With PET-OMat-S (machine-learned potential), we obtain for tetragonal Zn₂Pd₂Ca [I4/mmm, #139] (remark: without LO-TO splitting) a top zone-centre optical mode of 222 1/cm.
With DFT-HSE06, we obtain for monoclinic Co₂Fe [P2₁/m, #11] (remark: doubtful: the cells may be in different spin or electronic states, so their differences needn't come from the stated change) a D(E) averaged from about 0.4 eV below to about 0.4 eV above EF of 0.424 states/eV per atom.
Calculations on monoclinic Ag₂F₅ [C2/c, #15] with rev-vdW-DF2 yield a calculated bandgap energy of 0.00 eV.
With DFT-r2SCAN, we obtain for KRbCdSiS4 [I222] an atomic volume of 25.3 Å³ per atom.
With HSE12, we obtain for a neutral Si-on-Rh antisite in YRhPtSi2 [I-4m2] (25-atom cell) a D(E) averaged from about 0.4 eV below to about 0.4 eV above EF of 0.318 states/eV per atom.
Calculations on a (1 1 0) slab of orthorhombic AlInAsSb [Pmn2₁, #31] (3.7 Å thick film) with N12-SX yield a VBM depth below vacuum of 5.45 eV.
With MACE-MPA-0 (machine-learned potential), we obtain for monoclinic PtHfCa₄O₈ [P2/m, #10] a heat of formation of -2.78 eV/atom.
Calculations on a (11-20) slab of hexagonal ZnKP [P-6m2, #187] (6.0 Å thick film) with DFT (LDA) yield a conduction band minimum below the vacuum level of 2.80 eV.
With DFT-r2SCAN, we obtain for InSeS [P21/c] a cell parameter a of 5.465 Å, a b-axis lattice constant of 8.684 Å and a c-axis length of 6.717 Å.
Calculations on a (10-10) slab of rhombohedral Cu₂PtSc₄Mg [R-3m, #166] (4.0 Å thick film) with DFT-PBEsol yield an electron work function of 3.28 eV.
Calculations on Y2PdAs2 [P63mc] with DFT-PBEsol yield a cell parameter a of 4.246 Å, a c-axis length of 13.55 Å, a ρ of 6.812 g/cm^3, a mean nearest-neighbour (NN) spacing of 2.728 Å and a minimum interatomic distance of 2.493 Å.
Calculations on Br_S (site 1 of 2) in triclinic Zr₆B₂CS₃ [P-1, #2] (1 in every 9 substituted) with DFT-r2SCAN yield a cell parameter a of 3.509 Å, a b-axis lattice constant of 7.364 Å, a c-axis length of 8.160 Å, an average distance from the dopant site to its 6 nearest neighbors of 2.832 Å and a relative change in volume per atom of 1.297 %.
With DFT-PBEsol, we obtain for rhombohedral MoHf₄C₅ [R-3m, #166] (remark: doubtful: the cell's symmetry or starting geometry may have kept it from a lower structure) a D(E) averaged from about 0.4 eV below to about 0.4 eV above EF of 0.224 states/eV per atom.
Calculations on triclinic GaAg₃Ca₃ [P-1, #2] with DFT-PBEsol yield a D(E) averaged from about 0.4 eV below to about 0.4 eV above EF of 0.586 states/eV per atom.
With r²SCAN+SOC, we obtain for orthorhombic Ag₃SeF₂ [Immm, #71] a calculated bandgap energy of 0.00 eV.
With DFT-PBEsol, we obtain for a (1 1 0) slab of tetragonal Ni₃PtCo [I4mm, #107] (3.6 Å thick film) a surface energy of 2.49 J/m².